formula, symmetry, theory, remark, magnetic moment per atom [μB per atom]
Ga₁₁SiO₁₈, Cm, DFT (r2SCAN), -, 0.0
Ru2CuAl3, Cmmm, DFT (r2SCAN), -, 0.0
CsGeBi, Pnma, DFT (r2SCAN), -, 0.0
Ni₆FeMn, P6̄m2, DFT (r2SCAN), -, 1.4
YMgHf2N4, Imma, DFT (r2SCAN), -, 0.0
VNbO₄, I4₁md, DFT (r2SCAN), -, 0.3
SnAu₂Th, P6₃/mmc, DFT (r2SCAN), -, 0.0
AlSbO₄, P4̄2₁m, hybrid DFT (HSE06), -, 0.0
VNbO₅, Cc, r2SCAN+U, -, 0.0
MgCaSi, Pnma, DFT (r2SCAN), -, 0.0
LiSi₂As₃, Cmc2₁, DFT (r2SCAN), -, 0.0
Be₃MgSe₄, P4̄3m, r2SCAN+rVV10, -, 0.0
CsScP2Se6, P213, r2SCAN+rVV10, -, 0.0
Zn₃Co, I4/mmm, DFT (r2SCAN), the magnetic order is undecided, 0.0
Ca₄O₂F₆, P6₃/mmc, r2SCAN+rVV10, -, 0.0
SnIn₂CaN₄, I4̄2m, DFT (r2SCAN), -, 0.0